Computed values

| Formula | Case | Functional | Remark | Mean energy of the second-lowest majority-spin tantalum d level in the conduction band above the valence band maximum [eV] | Lower band edge of the next-to-lowest majority-spin Ta d level inside the conduction band, above EV [eV] | Upper edge of the second-lowest majority-spin Ta d resonance in the conduction band relative to the VBM [eV] | Filling of the second-lowest majority-channel Ta d resonance in the conduction band [%] | Share on Ta of the second-lowest majority-spin Ta d level in the conduction band [%] |
|---|---|---|---|---|---|---|---|---|
| β-Ga2O3 (C2/m) with Ta on 2.5% of the Ga sites (9.5×10²⁰ cm⁻³) | periodic array of neutral dopants, site beside 6 O, at the undoped r2SCAN lattice, site symmetry m, no spin-orbit coupling | TASK on r²SCAN geometries | not checked against measurements | 5.20 | 5.18 | 5.21 | 0.0 | 77 |